Computed values

Crystal, Symmetry, System, Method, Remark, Result
Ca-doped polar orthorhombic Hf0.5Zr0.5O2 (Pca2₁) with Ca on 3.12% of cation sites and charge-compensating vacancies on 1.56% of O sites, -, "(001) film with ε_xx = ε_yy = +3% in the film plane, one Zr16Hf15CaO63 SQS supercell, homogeneous reversal via space group Pbcm, O atoms traversing the cation planes", PBEsol, the same calculation in r2SCAN+rVV10 missed its lab check; real films switch at far lower fields, "homogeneous-switching coercive field from the path's steepest slope, forward 15.9 MV/cm; intrinsic coercive field from the maximum slope of the switching path, backward 15.8 MV/cm"
SiHF2* → SiHF* + F* on the Ni/Si-terminated NiSi(010) surface (lattice parameters b < a < c), -, -, harmonic transition-state theory on rev-vdW-DF2, this method missed its lab check on barriers, "log10(k_1/s⁻¹), forward step, T = 200 °C 10.8; log10(k_1/s⁻¹), forward step, T = 300 °C 11.1; log10(k_1/s⁻¹), forward step, T = 400 °C 11.3; base-10 logarithm of the per-site reverse rate constant in s⁻¹ at 300 °C and unit coverages 6.8"
"m-Hf0.5Zr0.5O2 (-101) slab in vacuum (P21/c, 16 cation layers)", -, "interleaved Hf and Zr atomic planes, adsorbate-free", one-shot HSE06 on r²SCAN+rVV10 orbitals and geometries, not checked against measurements; the k-mesh can miss a band edge, E_vac − E_VBM averaged over both surfaces 7.63 eV; electron affinity averaged over both surfaces 2.14 eV; calculated energy gap (counting any surface states) 5.5 eV
orthorhombic CoGe2Y, "Cmcm, orthorhombic", c < a < b setting, r²SCAN, -, lattice parameter a 4.134 Å; lattice parameter b 16.433 Å; cell parameter along the c axis 4.124 Å
gas-phase reaction InH2(OSiMe3) → InH + SiMe3(OH), -, -, ωB97M-V//PBE0-D3(BJ), not checked against measurements, ΔH(298 K) of reaction 60.1 kJ/mol; Gibbs free energy of reaction at 298 K and 1 bar 19 kJ/mol; Gibbs free energy of reaction at 500 K and 1 bar -10 kJ/mol; Gibbs free energy of reaction at 700 K and 1 bar -40 kJ/mol
diamond cubic silicon, "Fd-3m, cubic", "interstitial Ag (Ag_i), q = +1", r²SCAN, -, d_Ag–Si (4 nearest Si) 2.49 Å; harmonic silver–silicon stretch constant for the 4 closest silicon atoms 4.6 eV/Å²; distance from Ag to each of its 5th through 10th closest Si neighbors 2.78 Å; radial spring constant between silver and the 5th to 10th closest silicon atoms 1.7 eV/Å²
4H-silicon carbide, "P6_3mc, hexagonal", "F-on-C substitution (F_C), 4H structure, charge state +1, at the carbon site coordinated by 4 silicon atoms at 1.89 Å", r²SCAN, such values missed their lab check, "average initial-state C 1s core-level shift (CLS, binding-energy scale) from pristine bulk for 3 atoms in the shell 2.6 Å from the defect center, lower in value of the shell's 2 environments 0.44 eV; initial-state C 1s core-level binding energy shift relative to the pristine crystal for an atom 2.6 Å from the defect center (higher value of 2 inequivalent site types at that distance) 0.48 eV; average initial-state C 1s core-level shift (CLS, binding-energy scale) from pristine bulk for 2 atoms in the shell 3.1 Å from the defect center, lower in value of the shell's 2 environments 0.72 eV; initial-state C 1s core-level binding energy shift relative to the pristine crystal for an atom 3.1 Å from the defect center (higher value of 2 inequivalent site types at that distance) 0.80 eV; C 1s E_B(defective) − E_B(pristine) in the initial-state picture for an atom 3.2 Å from the defect centre 0.85 eV"
amorphous HfO2/monolayer MoS2 stack, -, O atom (bonded to 4 Hf at 2.06 to 2.30 Å; 5.9 Å into the amorphous HfO2 from the interface) in a stack, HSE06 ΔSCF on HSE06+D3(BJ) geometries, atoms' shifts narrowly missed their lab check; one small model of the interface, O 1s CLS vs. mean BE inside a-HfO2 0.31 eV
Pt in place of one Ru atom 4.2 Å below the Ru/Si-terminated CsCl-type RuSi(110) surface, -, -, RPBE on rescaled rev-vdW-DF2 geometries, the same calculation in rev-vdW-DF2 missed its lab check on pure metals, "substitution energy E_sub (Pt on the Ru site, elemental solid reference states) 0.69 eV"
gas-phase YCl homolysis to Y and Cl, -, -, r²SCAN-D4//ωB97X-D3(BJ), not checked against measurements; an atom's spin-orbit lowering may be too small, D_0 4.99 eV
the reaction CH3CH(CH3)NCH2* → CH3CH(CH3)NCH* + H* on Si-terminated CoSi2(111), -, -, harmonic transition-state theory on rev-vdW-DF2, this method missed its lab check on barriers, "log10(k_1/s⁻¹), forward step, T = 200 °C 8.0; log10(k_1/s⁻¹), forward step, T = 300 °C 9.0; log10(k_1/s⁻¹), forward step, T = 400 °C 9.7; base-10 logarithm of the per-site reverse rate constant in s⁻¹ at 300 °C and unit coverages 5.7; log10 γ at 300 °C, γ = reaction probability per gas-surface collision 0.0"
•C≡Si3 center with H added close to the SiO2/4H-SiC{0001} interface, -, "distance from interface 2 0.9 Å, within 4H-SiC, (000-1) C-face in contact with SiO2", HISS, one site in one model; a lower structure may be missing; the same calculation in HSE06 missed its lab check, "binding energy E_b referenced to an isolated H atom, positive for a bound state, with the defect charge unchanged at 0 4.37 eV; binding energy relative to an isolated H atom (positive if bound) with the Fermi level at the 4H-SiC valence band maximum 4.37 eV; H binding energy E_b (free-atom reference, positive if bound, E_F at 4H-SiC midgap) 4.37 eV; energy released on binding a free H atom with the Fermi level at the bottom of the 4H-SiC conduction band 2.97 eV"